{"compound": "calcium gold arsenide CaAuAs", "space_group": "P63mc", "method": "mBEEF", "remark": "doubtful", "ΔH_f [eV per atom]": -1.05}
{"compound": "NaCP", "space_group": "Cc", "method": "LDA", "ΔH_f [eV per atom]": 0.84}